We ran PBEsol on perovskite GdTiO3(100) (11.2 Å thick layer) (remark: doubtful) and found that its electron work function is 3.01 eV. When a (100) film of MgY2S3 (about 8 Å thick ({110} on the underlying cubic axes), with La for the outermost Y) is calculated with r2SCAN, the electron work function is 2.12 eV. When a (101) film of Mg5Zr4 (about 8 Å thick ({103} on the underlying tetragonal axes), with Cd for the outermost Mg) is calculated with r2SCAN, the electron work function is 3.89 eV. When the (11-20) surface of SrIr2CuGa4 (R-3m) (6.3 Å film) is calculated with r2SCAN, the electron work function is 4.09 eV. When ScAgSn(10-10) (No. 186) (11.8 Å thick layer) is calculated with LDA, the electron work function is 4.78 eV. We ran LDA on MoAs2(010) (No. 12) (6.6 Å thick layer) and found that its electron work function is 4.68 eV. We ran r²SCAN+D3(BJ) on Au2Al(010) (No. 36) (17.7 Å thick layer) (remark: doubtful) and found that its electron work function is 4.73 eV. When Ta2W3(110) (No. 123) (9.0 Å thick layer) is calculated with PBEsol, the electron work function is 4.79 eV. When Ta2Pd(010) (No. 69) (12.8 Å thick layer) is calculated with MS0, the electron work function is 4.27 eV. When YOs2Si2(100) (No. 139) (8.2 Å thick layer) is calculated with PBEsol, the electron work function is 4.58 eV. We ran LDA on the (001) surface of YAsTe (Pnma) (4.0 Å film) and found that its electron work function is 5.30 eV. When RuNi3Al4(110) (No. 123) (6.2 Å thick layer) is calculated with N12, the electron work function is 4.55 eV. We ran LDA on a (110) slab of Ba2Zn (thickness of about 12 Å, with substitution of the outermost Ba by Hf) and found that its electron work function is 3.84 eV. When the (110) surface of Ir2ZnAl (Fm-3m) (12.7 Å film) is calculated with LDA, the electron work function is 5.33 eV. When a (100) slab of Ta4Rh5 (slab thickness ca. 8 Å, Miller indices {110} referred to the underlying cubic lattice) is calculated with MS-PBEl, the electron work function is 4.07 eV. When SrMgPdSi2(100) (No. 119) (8.5 Å thick layer) is calculated with LDA, the electron work function is 3.20 eV.